Formula  Symmetry  Theory  Result
CaLaMgZn  F-43m  DFT (r2SCAN)  free-carrier plasma energy without interband screening 3.90 eV; lowest volume plasmon energy Ep 10.79 eV; Q_LSP (−ε′/ε″) at 633 nm 0.23; total solar absorptance of an opaque surface 40 %; luminous transmittance T_lum for a 10 nm thin film 27 %; ⟨ε2^inter⟩ (800–2500 nm) 26
intermetallic Zr3Sn  Pmmn, orthorhombic  DFT (r2SCAN)  free-carrier plasma energy without interband screening 2.79 eV; smallest principal value of unscreened ħω_p 2.60 eV; lowest volume plasmon energy Ep 15.89 eV; total solar absorptance of an opaque surface 43 %; luminous transmittance T_lum for a 10 nm thin film 21 %; bandwidth of hyperbolic dispersion 0.00 eV
intermetallic Ca2Ag3  R-3m, rhombohedral  DFT (r2SCAN)  free-carrier plasma energy without interband screening 4.85 eV; smallest principal value of unscreened ħω_p 4.73 eV; lowest volume plasmon energy Ep 4.03 eV; transparency window width above the plasmon energy 0.00 eV; Q_LSP (−ε′/ε″) at 633 nm 1.4; total solar absorptance of an opaque surface 27 %
Sc4AsP2S  P2/m  DFT (r2SCAN)  free-carrier plasma energy without interband screening 3.99 eV; smallest principal value of unscreened ħω_p 3.93 eV; lowest volume plasmon energy Ep 18.07 eV; total solar absorptance of an opaque surface 61 %; luminous transmittance T_lum for a 10 nm thin film 40 %; bandwidth of hyperbolic dispersion 0.00 eV
NbHfGe2Sb2  P4mm, tetragonal  DFT (r2SCAN)  free-carrier plasma energy without interband screening 3.18 eV; smallest principal value of unscreened ħω_p 1.73 eV; lowest volume plasmon energy Ep 18.26 eV; total solar absorptance of an opaque surface 50 %; luminous transmittance T_lum for a 10 nm thin film 17 %; bandwidth of hyperbolic dispersion 0.00 eV
intermetallic SrRhCd2  Cmcm, orthorhombic  DFT (r2SCAN)  free-carrier plasma energy without interband screening 3.97 eV; smallest principal value of unscreened ħω_p 2.87 eV; lowest volume plasmon energy Ep 7.97 eV; Q_LSP (−ε′/ε″) at 633 nm 0.58; total solar absorptance of an opaque surface 37 %; luminous transmittance T_lum for a 10 nm thin film 33 %
Pt3Rh2Se10  P-3m1  r2SCAN+rVV10  free-carrier plasma energy without interband screening 2.00 eV; smallest principal value of unscreened ħω_p 0.97 eV; lowest volume plasmon energy Ep 21.37 eV; total solar absorptance of an opaque surface 48 %; luminous transmittance T_lum for a 10 nm thin film 24 %; bandwidth of hyperbolic dispersion 0.00 eV
intermetallic La3Ag3Zn8  Immm, orthorhombic  DFT (r2SCAN)  free-carrier plasma energy without interband screening 3.44 eV; smallest principal value of unscreened ħω_p 2.55 eV; lowest volume plasmon energy Ep 3.55 eV; transparency window width above the plasmon energy 0.00 eV; Q_LSP (−ε′/ε″) at 633 nm 0.49; total solar absorptance of an opaque surface 33 %
Ti6C2O2N  C2/m, monoclinic  DFT (r2SCAN)  free-carrier plasma energy without interband screening 3.57 eV; smallest principal value of unscreened ħω_p 2.62 eV; lowest volume plasmon energy Ep 13.38 eV; Q_LSP (−ε′/ε″) at 633 nm 0.30; total solar absorptance of an opaque surface 39 %; luminous transmittance T_lum for a 10 nm thin film 29 %
Ca5Au3  P63/mcm  DFT (r2SCAN)  free-carrier plasma energy without interband screening 3.20 eV; smallest principal value of unscreened ħω_p 3.02 eV; lowest volume plasmon energy Ep 3.59 eV; transparency window width above the plasmon energy 0.00 eV; Q_LSP (−ε′/ε″) at 633 nm 1.3; total solar absorptance of an opaque surface 29 %
intermetallic Sr2Zn3In6  P-62m, hexagonal  DFT (r2SCAN)  free-carrier plasma energy without interband screening 3.36 eV; smallest principal value of unscreened ħω_p 2.80 eV; lowest volume plasmon energy Ep 11.05 eV; Q_LSP (−ε′/ε″) at 633 nm 0.02; total solar absorptance of an opaque surface 38 %; luminous transmittance T_lum for a 10 nm thin film 13 %
intermetallic BaLaAu3  Cmcm, orthorhombic  DFT (r2SCAN)  free-carrier plasma energy without interband screening 3.36 eV; smallest principal value of unscreened ħω_p 2.48 eV; lowest volume plasmon energy Ep 10.97 eV; Q_LSP (−ε′/ε″) at 633 nm 0.20; total solar absorptance of an opaque surface 45 %; luminous transmittance T_lum for a 10 nm thin film 41 %